First-principles data

Q: What does transition-state theory on HSE06-D3(BJ)//r2SCAN+rVV10 give for the reaction O-H* + Si(OMe)4 → O-Si(OMe)3* + MeOH (first ligand exchange) on amorphous SiO2 surface with an OH density of 4.1 nm⁻² (1.45 nm² cell) (remark: r2SCAN+rVV10 missed its lab check on barriers; a higher saddle may lie on the way; one patch of a glass that a learned potential made)?
A: The log k (base 10, s⁻¹) referenced to the adsorbed state, T = 100 °C is -5.6, the log k (base 10, s⁻¹) referenced to the adsorbed state, T = 200 °C is -1.8, the log k (base 10, s⁻¹) referenced to the adsorbed state, T = 300 °C is 0.6 and the log k (base 10, s⁻¹) referenced to the adsorbed state, T = 400 °C is 2.3.